{"formula": "rubidium tantalate (RbTaO3)", "sg": "R-3, No. 148", "xc": "DFT (PBEsol)", "lowest optical phonon at the zone centre (negative if imaginary) [cm⁻¹]": 81.30, "mean electronic relative permittivity": 3.614, "long-wavelength refractive index (mean over directions)": 1.901, "birefringence (extraordinary less ordinary index)": -0.233}
{"formula": "Pd3Cu", "sg": "Pm-3m", "xc": "HSE06 hybrid DFT", "lowest optical phonon at the zone centre (negative if imaginary) [cm⁻¹]": 147.8}